Computed values

When MoSiC2 (space group P3m1, #156) (+1.5% (11-20) biaxial strain) is calculated with PET-MAD-S 1.6 (machine-learned potential), the mean atomic volume is 11.7 A^3/atom.
We ran HSE06@PBE on GaAlN2 (space group Cm, #8) and found that its calculated smallest valence-to-conduction band gap at the same k-point is 4.034 eV.
When WC (space group F-43m, #216) is calculated with DFT (PBEsol), the density of electronic states g(E) within roughly 0.2 eV on either side of the Fermi level is 0.488 states/eV per atom, the average Fermi velocity is 4.671 10⁵ m/s, the GH is 25.77 GPa, the polycrystalline Young's modulus (Hill) is 75.00 GPa, the C11 is 339.9 GPa and the C12 is 249.5 GPa. In the lab, WC (P-6m2) shows a Young's modulus of 690 GPa (297 K, approximate). In the lab, WC (hexagonal, P-6m2) shows a shear modulus of 282 GPa.
When CrFe3O6 (space group R3) is calculated with BLYP, the calculated E_gap is 0.40 eV.